HCHO on trimethylsilylated α-cristobalite SiO2(101) (2.4 OSiMe3 and 2.4 OH per nm²), coverage 0.61 per nm², reacted: C2H5O (with CH3 from the surface, on Si) / rev-vdW-DF2//r2SCAN+rVV10 (remark: not checked against measurements; one of several forms of this termination; other products may be lower) / reaction energy for chemisorption from the gas, with reaction at the surface (negative = exothermic): -2.24 eV
HfCp(NMe2)3 adsorbed on TiN(111), with a full layer of O in the places of the next N, and H on one O in three, coverage 0.62 per nm², reacted: HfC11H24N3 (with H from the surface, unbound) / r2SCAN+rVV10 (remark: not checked against measurements; an idealized termination; other products may be lower) / reaction energy for chemisorption from the gas, with reaction at the surface (negative = exothermic): -1.85 eV
BCl3 precursor or reactant on an unpassivated β-Si3N4(0001) surface, coverage 0.67 per nm², reacted: split into BCl2 (on N and Si) and Cl (on Si), 1 B-Cl bond opened / RPBE-D3//r2SCAN+rVV10 (remark: not checked against measurements; the surface is metastable, as it has a lower form; other products may be lower) / reaction energy for chemisorption from the gas, with reaction at the surface (negative = exothermic): -3.86 eV
ZrCp(NMe2)3 adsorbed on Si(100)-(2×1), with one OH and one H on each dimer, and every OH on the same side of the row, coverage 0.85 per nm², reacted: ZrC11H24N3 (with H from the surface, on O) / RPBE-D3//r2SCAN+rVV10 (remark: not checked against measurements; other products may be lower) / reaction energy for chemisorption from the gas, with reaction at the surface (negative = exothermic): -2.23 eV
Si2Cl6/Ge(100)-p(2×2), clean surface with buckled dimers, coverage 0.78 per nm², reacted: split into Si2Cl5 (on Ge) and Cl (on Ge), 1 Si-Cl bond opened / HSE06-D3//r2SCAN+rVV10 (remark: the same calculation in r2SCAN+rVV10 missed its lab check; other products may be lower) / reaction energy for chemisorption from the gas, with reaction at the surface (negative = exothermic): -2.32 eV
SiMeCl3 adsorbed on hydroxylated monoclinic HfO2(-111), with 2.3 terminal OH and 2.3 bridging OH per nm², coverage 0.76 per nm², reacted: split into SiCH3Cl2 (on Hf and O) and Cl (on Hf), 1 Si-Cl bond opened / r2SCAN+rVV10 (remark: not checked against measurements; other products may be lower) / reaction energy for chemisorption from the gas, with reaction at the surface (negative = exothermic): -2.51 eV
Si2H6 adsorbed on the hydroxylated (10-10) surface of wurtzite ZnO carrying 3.0 terminal OH, 3.0 bridging OH and 3.0 H2O per nm², coverage 0.75 per nm², reacted: split into SiH3 (on O) and SiOH4 (with OH from the surface, unbound), 1 Si-Si bond opened / r2SCAN+rVV10 (remark: not checked against measurements; electrons probably enter the slab's conduction band, so it's sensitive to the cell and method; other products may be lower) / reaction energy for chemisorption from the gas, with reaction at the surface (negative = exothermic): -0.20 eV
AlMe adsorbed on hydroxylated α-Al2O3(0001), with 15.3 bridging OH per nm², coverage 0.73 per nm², reacted: AlCH4 (with H from the surface, on O) / RPBE-D3//r2SCAN+rVV10 (remark: not checked against measurements; other products may be lower) / reaction energy for chemisorption from the gas, with reaction at the surface (negative = exothermic): -3.41 eV
Mo(110) with adsorbed SiH3 and no other surface species or termination layer, coverage 0.89 per nm², reacted: split into SiH (on Mo) and 2 × H (on Mo), 2 Si-H bonds opened / RPBE (remark: the same calculation in r2SCAN+rVV10 missed its lab check; other products may be lower) / reaction energy for chemisorption from the gas, with reaction at the surface (negative = exothermic): -3.96 eV
AsH3 on the clean bixbyite Y2O3(111) surface, coverage 0.52 per nm², reacted: split into AsH2 (on Y) and H (on O), 1 As-H bond opened / r2SCAN+rVV10 (remark: not checked against measurements; other products may be lower) / reaction energy for chemisorption from the gas, with reaction at the surface (negative = exothermic): -1.89 eV
HCl adsorbed on GaN(10-10), with one NH2 on each top Ga and one H on each top N, coverage 1.01 per nm², reacted: split into Cl (unbound) and H (on N), 1 Cl-H bond opened / r2SCAN+rVV10 (remark: not checked against measurements; other products may be lower) / reaction energy for chemisorption from the gas, with reaction at the surface (negative = exothermic): -1.64 eV
hexafluoroacetylacetone (enol) adsorbed on bare RuO2(110), coverage 0.85 per nm², reacted: split into C5HO2F6 (on Ru) and H (on O), 1 O-H bond opened / rev-vdW-DF2 (remark: the same calculation in r2SCAN+rVV10 missed its lab check; other products may be lower) / reaction energy for chemisorption from the gas, with reaction at the surface (negative = exothermic): -2.61 eV